Computed values

subsurface interstitial F under the Rh(111) surface, 1.8 F atoms/nm², most stable site 2.15 to 4.3 Å deep / BEEF-vdW on rescaled rev-vdW-DF2 geometries (remark: the same calculation in rev-vdW-DF2 missed its lab check on pure metals; metastable, as a structure with a displaced host atom lies lower) / absorption energy (F taken from gaseous HF minus ½ H2, negative if exothermic): 5.05 eV / energy relative to F on the surface: 4.98 eV
interstitial chlorine just below the silicon-terminated (111) surface of CoSi₂, 2.0 Cl atoms/nm², most stable site up to 2.58 Å deep / rev-vdW-DF2 (remark: this method missed its lab check on pure metals; the thin clean slab is slightly more stable with its upper planes slid; metastable, as a structure with a displaced host atom lies over 1 eV lower) / absorption energy (Cl taken from gaseous HCl minus ½ H2, negative if exothermic): 5.11 eV / energy relative to Cl on the surface: 6.06 eV
interstitial C in the Ir(100) subsurface, 1.7 C atoms/nm², most stable site 2.15 to 4.3 Å deep / BEEF-vdW on rescaled rev-vdW-DF2 geometries (remark: the same calculation in rev-vdW-DF2 missed its lab check on pure metals; the real surface reconstructs, unlike this one) / absorption energy (C taken from gaseous CH4 minus 2 H2, negative if exothermic): 3.38 eV / energy relative to C on the surface: 2.33 eV